Computed values

1. PtTi2Te6 (P-31m): r²SCAN+rVV10 field gradient Vzz (Pt) -3.25 ×10²¹ V/m², field gradient's asymmetry (Pt) 0.00
2. In<sub>3</sub>Pt<sub>2</sub>NiSc<sub>3</sub> (P-62m): r2SCAN meta-GGA field gradient Vzz (Pt) 34.7 ×10²¹ V/m², field gradient's asymmetry (Pt) 0.00
3. BaIrGa4 (Pmma): r2SCAN meta-GGA field gradient Vzz (Ir) 5.03 ×10²¹ V/m², field gradient's asymmetry (Ir) 0.34
4. Sn<sub>3</sub>Pt<sub>2</sub>La<sub>3</sub> (Cmcm): r2SCAN meta-GGA field gradient Vzz (Pt) 16.0 ×10²¹ V/m², field gradient's asymmetry (Pt) 0.26
5. IrRuYbBa<sub>3</sub>O<sub>9</sub> (P6<sub>3</sub>mc): r2SCAN meta-GGA field gradient Vzz (Ir) 35.8 ×10²¹ V/m², field gradient's asymmetry (Ir) 0.17
6. Ni4Ir2GaSi (P-4m2): r2SCAN meta-GGA field gradient Vzz (Ir) 7.14 ×10²¹ V/m², field gradient's asymmetry (Ir) 0.24, quadrupole coupling size (Ir) 141 MHz, highest NQR line (Ir) 71.1 MHz
7. Y4ZnAl (P4/mmm): r2SCAN meta-GGA field gradient Vzz (Zn) 0.49 ×10²¹ V/m², field gradient's asymmetry (Zn) 0.32, quadrupole coupling size (Zn) 1.45 MHz, highest NQR line (Zn) 0.427 MHz, field gradient Vzz (Al) -1.28 ×10²¹ V/m², field gradient's asymmetry (Al) 0.04
8. Ga<sub>2</sub>Au<sub>2</sub>ScCa (P-3m1): r2SCAN meta-GGA field gradient Vzz (Au) 32.9 ×10²¹ V/m², field gradient's asymmetry (Au) 0.00, quadrupole coupling size (Au) 435 MHz, highest NQR line (Au) 218 MHz
9. PtPdSc (Cmcm): r2SCAN meta-GGA field gradient Vzz (Pt) -26.8 ×10²¹ V/m², field gradient's asymmetry (Pt) 0.52
10. InZn<sub>2</sub>Ba<sub>4</sub> (R-3m): r2SCAN meta-GGA field gradient Vzz (Zn) 0.26 ×10²¹ V/m², quadrupole coupling size (Zn) 0.766 MHz, highest NQR line (Zn) 0.230 MHz, field gradient Vzz (In) -0.87 ×10²¹ V/m², quadrupole coupling size (In) 16.2 MHz, highest NQR line (In) 2.70 MHz
11. Ir<sub>2</sub>TaHfCa (I-4m2): r2SCAN meta-GGA field gradient Vzz (Ir) -24.2 ×10²¹ V/m², field gradient's asymmetry (Ir) 0.31, quadrupole coupling size (Ir) 478 MHz, highest NQR line (Ir) 243 MHz
12. PtPd<sub>2</sub>Ge (P4/mmm): r2SCAN meta-GGA field gradient Vzz (Ge) 0.26 ×10²¹ V/m², quadrupole coupling size (Ge) 1.22 MHz, highest NQR line (Ge) 0.203 MHz
13. IrRuAcGe<sub>2</sub> (I-4m2): r2SCAN meta-GGA field gradient Vzz (Ru) -1.29 ×10²¹ V/m², quadrupole coupling size (Ru) 14.3 MHz, highest NQR line (Ru) 4.29 MHz
14. PtPdSrGe<sub>2</sub> (I-4m2): r2SCAN meta-GGA field gradient Vzz (Pt) 1.77 ×10²¹ V/m², field gradient's asymmetry (Pt) 0.00
15. Hg3HfO2F6 (R-3m): r²SCAN+rVV10 field gradient Vzz (Hg) -46.0 ×10²¹ V/m², field gradient's asymmetry (Hg) 0.13, quadrupole coupling size (Hg) 430 MHz, highest NQR line (Hg) 216 MHz, field gradient Vzz (Hf) -3.26 ×10²¹ V/m²
16. AlPt<sub>2</sub>HfLa (I-4m2): r2SCAN meta-GGA field gradient Vzz (Hf) 16.3 ×10²¹ V/m²